Simulation summary

compound; space group; system; theory; electronic DOS in a window of about ±0.2 eV centered on the Fermi energy [states/eV per atom]
In5N2Sb3; Imm2, orthorhombic; at 1 GPa; DFT (r2SCAN); 0.236